DFT results

cubic diamond (carbon), $\mathrm{Mo_{i}}$ by HSE06 => distance between Mo and its nearest neighbor C in the +1 charge state 1.82 Å, distance between Mo and its nearest neighbor C in the 0 charge state 1.73 Å, distance between Mo and its nearest neighbor C in the -1 charge state 1.73 Å
reaction Ru(CH2CHCH2)2(cod)(g) + 6 HCHO(g) → Ru(s) + 7 C2H2(g) + 6 CO(g) + 10 H2(g), cod: 1,5-cyclooctadiene by ωB97M(2) with measured sublimation enthalpies (remark: the same calculation in ωB97M-V missed its lab check) => 298 K reaction enthalpy 15.30 eV